{"formula": "Cr3 O1 Ti3", "sg": "Fd-3m, No. 227", "xc": "DFT-PBEsol", "theoretical bandgap energy [eV]": 0.0}
{"formula": "F2 O2 Sn3", "sg": "C2/c, No. 15", "xc": "DFT-HSE06", "theoretical bandgap energy [eV]": 1.3}
{"formula": "LiCa2YMg2S6", "sg": "C2/m", "xc": "DD-RSH-CAM with spin-orbit coupling", "theoretical bandgap energy [eV]": 3.9}
{"formula": "C1 Re2 Ta3 (100) surface", "sg": "P4132, No. 213", "xc": "DFT-r2SCAN", "surface energy [J/m^2]": 2.9}
{"formula": "V2Si4O13", "sg": "C2", "xc": "r2SCAN+U", "mass per unit volume [g/cc]": 2.38, "energy relative to competing phases [meV atom⁻¹]": 39}
{"formula": "Sm3NiAlO7", "sg": "P63", "xc": "DFT-r2SCAN", "shear modulus μ [GPa]": 71, "Young's modulus [GPa]": 180}
{"formula": "As2 P4 Sn3 Zn3", "sg": "I-42d, No. 122", "xc": "r2SCAN+rVV10", "theoretical min. direct gap [eV]": 0.96}
{"formula": "Mg3V2O8", "sg": "P4332", "xc": "r2SCAN+U", "enthalpy of formation [eV atom⁻¹]": -2.8}
{"formula": "La5Ta2O12", "sg": "C2/m", "xc": "DFT-r2SCAN", "magnetic moment [μ_B/atom]": 0.0}
{"formula": "Fe1 Li1 O2", "sg": "C2/m, No. 12", "lab value": "Fe1 Li1 O2 (tetragonal, I41/amd): ordered moment = 4.5 μB (for Fe, 77 K)", "xc": "DFT-r2SCAN", "remark": "the magnetic order is undecided", "maximum atomic magnetic moment μ_max [μ_B]": 3.88, "spontaneous magnetization [T]": 0.00, "energetic preference for ferromagnetism over the lowest-lying alternative ordering [meV per magnetic atom]": -10}
{"formula": "Au1 Mn1 Te4", "sg": "P21/c, No. 14", "xc": "DFT-r2SCAN", "enthalpy of formation [eV atom⁻¹]": -0.2}
{"formula": "Ni2 O14 Re2 Te1 Ti1 (0001) surface", "sg": "P-31c, No. 163", "xc": "r2SCAN+U+rVV10", "depth of the conduction band minimum below the vacuum level in semilocal DFT [eV]": 6.46, "semilocal ionization energy [eV]": 9.22}